DFT results

## divanadium nitride (P-31m), V_N–B complex, energetically most favorable N site
r²SCAN+rVV10 on rescaled r²SCAN geometries results
remark: not checked against measurements; the lowest interstitial has a host atom off its site, which may take a high barrier to reach; in the undisturbed crystal it would dissolve less, bind to vacancies more strongly and perhaps move faster
log10 of the vacancy-to-host-atom ratio at which half of the boron is trapped at 100 °C: -28.7
log10 of the vacancy-to-host-atom ratio at which half of the boron is trapped at 400 °C: -16.0
log10 of the vacancy-to-host-atom ratio at which half of the boron is trapped at 800 °C: -10.2